First-principles data

According to DFT-LDA, a neutral manganese-on-arsenic antisite in RbMnAs (P4/nmm, no. 129) (supercell size: 24 atoms, reference: pure elements) (remark: doubtful: it includes the strain energy of another functional's geometry) has a ΔE_f of 4.90 eV.
At the HISS level, the (110) facet of Sc3ZnN (Cmcm, no. 63) (slab thickness = 6.3 Å) shows a work function φ of 2.92 eV.
According to GGA-PBEsol, a substitutional gadolinium impurity at the hafnium site in HfO2 (P4_2/nmc, no. 137) (site fraction 1/8) has a length of lattice vector a of 3.608 angstrom, a c-axis lattice parameter of 5.162 angstrom, an average of the 4 shortest interatomic distances from the doping site of 2.290 angstrom and a change in average atomic volume of 2.242 %.
At the HSE12s level, ordered AgInTe1.75Se0.25 (P1, no. 1) shows a calculated E_g of 0.72 eV.
According to GGA-PBEsol, TiNbNi2 (Imma, no. 74) has a volume per atom of 13.6 Å3/atom.
At the GGA-PBEsol level, Ti5In (Amm2, no. 38) shows a K_0 of 116 GPa.
According to GGA-PBEsol, Ca5Si2Bi (Fmmm, no. 69) has a D(E) averaged from about 0.4 eV below to about 0.4 eV above E_F of 0.358 states/eV per atom.
According to r2SCAN+rVV10, NbSeSI2 (P-1, no. 2) (remark: doubtful: it includes the strain energy of another functional's geometry) has a formation energy from the elements of -0.90 eV/atom.
According to HISS, the (100) facet of ordered ZnS0.4Se0.2Te0.4 (I-4m2, no. 119) (slab thickness = 8.1 Å) has an ionization energy of 5.95 eV.
According to PET-OMat-S (machine-learned potential), MnAlSi (Pnma, no. 62) has a volume per atom of 12.1 Å3/atom.
At the GGA-PBEsol level, a substitutional germanium impurity at the antimony site (next to 3 Ag) in Ba2AgAuSb2 (P-6m2, no. 187) (site fraction 1/8) shows a D(E) averaged from about 0.4 eV below to about 0.4 eV above E_F of 0.251 states/eV per atom.
According to HSE, W substituting for Hf in Hf2NbMo3 (R-3m) (1 in 8) (remark: doubtful: it includes the strain energy of another functional's geometry) has a substitutional energy of 1.22 eV.
According to v2-sregTM, a substitutional bismuth impurity at the germanium site (4-fold site) in ordered BaCu2Sn0.5Ge1.5 (C222, no. 21) (site fraction 1/9) has a D(E) averaged from about 0.4 eV below to about 0.4 eV above E_F of 0.512 states/eV per atom.
At the MACE-MPA-0 (machine-learned potential) level, Bi4O4TeS (Cmmm, no. 65) shows a formation energy from the elements of -1.04 eV/atom.
At the r²SCAN level, the (110) facet of SnSTe (Imma, no. 74) (slab thickness = 8.3 Å) (remark: doubtful: this method may have relaxed the cell to another structure than the given one) shows an E_surf of 0.21 J/m2.
According to SevenNet-0 (machine-learned potential), Zr4AsSe2S3 (C2/m, no. 12) has a formation energy from the elements of -1.40 eV/atom.
At the r2SCAN+rVV10 level, a neutral sulfur vacancy (2-fold site) in MnBi2GeS6 (R3, no. 146) (supercell size: 30 atoms, reference: pure elements) (remark: not the ground state; doubtful: it includes the strain energy of another functional's geometry) shows a ΔE_f of 0.40 eV.
At the GGA-PBEsol level, CsTiO6I (P312, no. 149) shows a lowest optical phonon frequency at Γ (imaginary shown as negative) of 54.83 1/cm.
At the r²SCAN level, the (101) facet of Nb2Cu (I4/mcm, no. 140) (slab thickness = 9.5 Å) shows a work function φ of 4.13 eV.
According to HSE, F substituting for O in Ca4OCl6 (P63mc) (1 in 4) has a calculated maximum bandgap in the neighbourhood of the Fermi energy of 6.556 eV and a calculated gap between the highest occupied and lowest unoccupied levels of 0.000 eV.
At the r²SCAN level, a neutral Ni vacancy in Fe2NiGa (F-43m) (32-atom cell) shows a D(E) averaged from about 0.4 eV below to about 0.4 eV above E_F of 0.588 states/eV per atom, a spin polarization near the Fermi level of -37.40 % and a max. atomic spin moment m_s of 2.887 μ_B.
According to GGA-PBEsol, the (101) facet of CoPd4Al5 (P4/mmm, no. 123) (slab thickness = 5.8 Å) has a D(E) averaged from about 0.2 eV below to about 0.2 eV above E_F of 0.553 states/eV per atom, a spin polarization near the Fermi level of 1.62 % and a max. atomic spin moment m_s of 0.134 μ_B.
At the r²SCAN level, the (100) surface of Mo2Ge3 (C2/m) (11.1 Å film) shows an average nearest-neighbor distance of 2.564 angstrom, a separation of the film's two opposite outermost atomic planes of 9.710 angstrom and a minimum interatomic distance of 2.428 angstrom.
At the r²SCAN level, a neutral Bi-on-Ta antisite in BiTaO4 (Pnc2) (24-atom cell, from the pure elements) shows a ΔE_f of 7.87 eV.
According to GGA-PBEsol, Cs2TaF2Br4 (C2/m, no. 12) has a D(E) averaged from about 0.4 eV below to about 0.4 eV above E_F of 0.320 states/eV per atom.
At the HISS level, the (11-20) surface of Sc2TeS (P63/mmc) (3.8 Å film) shows a calculated E_g of 0.00 eV.
At the GGA-PBEsol level, a substitutional tin impurity at the silicon site in Mg2SiO4 (P-3m1, no. 164) (site fraction 1/6) shows a substitutional energy of 4.91 eV.
At the PET-MAD-S 1.6+D3(BJ) (machine-learned potential) level, Ca4Cu3AgTe4F4 (I-42m, no. 121) shows a Hill shear modulus of 17.19 GPa, a polycrystalline Young's modulus (Hill) of 47.21 GPa, a highest phonon frequency at q = 0 for the cell used in the calculation of 310.2 1/cm, a ΔE_mix vs. P4/nmm CaCuTeF and P4/nmm CaAgTeF of 14.83 meV per atom, a ν_VRH of 0.373 and a polycrystalline longitudinal sound velocity of 3.864 km s⁻¹.
According to GGA-PBEsol, a substitutional germanium impurity at the indium site in InAl5Sb6 (P3m1, no. 156) (site fraction 1/4) has a substitutional energy of 0.86 eV.
According to r²SCAN, the (100) facet of Y4Al2O (I4/mmm, no. 139) (slab thickness = 9.1 Å) has an average nearest-neighbor distance of 2.632 angstrom, a separation of the film's two opposite outermost atomic planes of 7.212 angstrom and a minimum interatomic distance of 2.293 angstrom.
According to r²SCAN, a neutral magnesium vacancy (site 2 of 4) in ordered Mg0.5Cd0.125Zn0.375O (Pm, no. 6) (32-atom supercell) has a net magnetic moment of the simulation cell (spin only) of 1.999 μ_B and a max. atomic spin moment m_s of 0.428 μ_B.
At the DFT-LDA level, the (0001) facet of Rh2Cu2Zn3 (R-3m, no. 166) (slab thickness = 6.0 Å) (remark: doubtful: it includes the strain energy of another functional's geometry) shows an E_surf of 2.19 J/m2.